According to rev-vdW-DF2, Ti(CH3)Br3 on the Al-terminated (110) surface of Al3Ti has a net charge of the adsorbed species by Bader analysis of -1.61 e, a ΔΦ upon adsorption (1 adsorbate per 1.4 nm²) of 0.12 eV and a highest harmonic wavenumber of the adsorbate of 2995 cm^-1. According to r²SCAN+rVV10, EtI adsorbed on amorphous Si2N2O with 1.7 NH2, 3.4 OH and 3.4 NH per nm² (coverage 0.85 per nm², intact) (remark: one small patch, and a learned potential made the glass; the surface is metastable, as it has a lower form) has a net charge of the adsorbed species by Bader partitioning of 0.03 e and an adsorbate-induced shift of the vacuum level of -0.33 eV.